* FeSnPb2O6 [R3]: LDA (remark: doubtful: it relaxed to a cell whose proportions differ from the given one's by over 8%) density of states within about 0.4 eV of the Fermi level 0.340 states/eV per atom, spin polarisation near the Fermi level -95.67 %, largest spin moment on one atom 1.621 μB
* N₃OTi₈ [C2/m], C atom occupying a N lattice site (site 1 of 2), 1 in every 9 substituted: HSE06 density of states within about 0.4 eV of the Fermi level 0.510 states/eV per atom
* CuSr₂ [Pnma]: r2SCAN density of states within about 0.4 eV of the Fermi level 0.819 states/eV per atom
* AgAsLiMnTe₄ [I4̄]: r2SCAN density of states within about 0.4 eV of the Fermi level 0.235 states/eV per atom, spin polarisation near the Fermi level 14.33 %, largest spin moment on one atom 4.229 μB, energy of mixing from AgLi2AsTe4 and AgMn2AsTe4 in the I-42m structure -22.72 meV/atom
* Au₄GaLa₂Si₃ [P4̄m2], Pb atom occupying a Si lattice site (4-fold site), 1 in every 12 substituted: rVV10 density of states within about 0.4 eV of the Fermi level 0.377 states/eV per atom
* In₃La₃RhSi₂ [P31m], Pb atom occupying an In lattice site, 1 in every 9 substituted: PBEsol density of states within about 0.4 eV of the Fermi level 0.473 states/eV per atom
* TaIr2Co [Ama2]: PBEsol density of states within about 0.4 eV of the Fermi level 0.658 states/eV per atom
* BaPPd₂ [I4₁/amd], Au atom occupying a Pd lattice site, 1 in every 16 substituted: N12 density of states within about 0.4 eV of the Fermi level 0.337 states/eV per atom
* PdScSn [P6̄2c], neutral vacancy on the Pd sublattice (10-fold site), 36-atom simulation cell: HSE06 density of states within about 0.4 eV of the Fermi level 0.307 states/eV per atom
* CGe₄Si₁₁ [Cm], neutral vacancy on the Si sublattice (site 4 of 11), 32-atom simulation cell: HSE06 density of states within about 0.4 eV of the Fermi level 0.122 states/eV per atom
* Hf₄N₂Si [Cmcm], Ge atom occupying a Si lattice site, 1 in every 4 substituted: r2SCAN+SOC density of states within about 0.4 eV of the Fermi level 0.346 states/eV per atom
* ordered Ca₂Pt₄Al₂.₅Ga₀.₅Si [C2], near pair: MS-B86bl density of states within about 0.4 eV of the Fermi level 0.451 states/eV per atom
* Al₄CaMg₈ [C2/m], neutral interstitial O atom, 26-atom simulation cell: r2SCAN-L density of states within about 0.4 eV of the Fermi level 0.361 states/eV per atom
* Cu₃S₂SbTe₂ [P1]: r2SCAN density of states within about 0.4 eV of the Fermi level 0.354 states/eV per atom, energy of mixing from Cu3SbS4 and Cu3SbTe4 in the I-42m structure 23.68 meV/atom
* Fe6CoGe [R-3m], Al substituting for Fe (next to 3 Co, 10 Fe and 1 Ge), 1 in 24: PBEsol density of states within about 0.4 eV of the Fermi level 0.796 states/eV per atom, spin polarisation near the Fermi level -19.83 %, net spin moment of the cell 56.54 μB, largest spin moment on one atom 2.389 μB
* As₂BIn₂P [Imm2], neutral As-on-P antisite, 30-atom simulation cell: r2SCAN density of states within about 0.4 eV of the Fermi level 0.062 states/eV per atom
* S₅Sc₅Se [P1̄], Hf atom occupying a Sc lattice site (site 2 of 3), 1 in every 15 substituted: BEEF-vdW density of states within about 0.4 eV of the Fermi level 0.412 states/eV per atom
* ordered W₅Ge₀.₅Si₂.₅ [C2], Al atom occupying a Si lattice site (next to 2 Ge and 8 W), 1 in every 10 substituted: PBEsol density of states within about 0.4 eV of the Fermi level 0.545 states/eV per atom
* Au₂Sc₂Zn₃ [C2/m], neutral Zn self-interstitial, 28-atom simulation cell: HSE06 density of states within about 0.4 eV of the Fermi level 0.353 states/eV per atom
* D024 Pd₃Ti, Gd atom occupying a Ti lattice site (site 2 of 2), 1 in every 12 substituted: r2SCAN (remark: doubtful: the average over energy may be far from the value at the Fermi level itself, and can even change the other way) density of states within about 0.4 eV of the Fermi level 0.326 states/eV per atom
* CaYZn₄ [Immm], neutral vacancy on the Y sublattice, 24-atom simulation cell: GAM density of states within about 0.4 eV of the Fermi level 0.660 states/eV per atom
* Ta3Mo [Fm-3m]: TPSS density of states within about 0.4 eV of the Fermi level 1.108 states/eV per atom
* Al₃Cu₃NbTa [P4mm], Co atom occupying a Cu lattice site (next to 2 Al, 6 Cu, 2 Nb and 2 Ta), 1 in every 12 substituted: PBEsol density of states within about 0.4 eV of the Fermi level 0.586 states/eV per atom
* AgAl₂CuTi₂ [Amm2]: r2SCAN+D3(BJ) density of states within about 0.4 eV of the Fermi level 0.510 states/eV per atom, spin polarisation near the Fermi level -1.49 %, largest spin moment on one atom 1.258 μB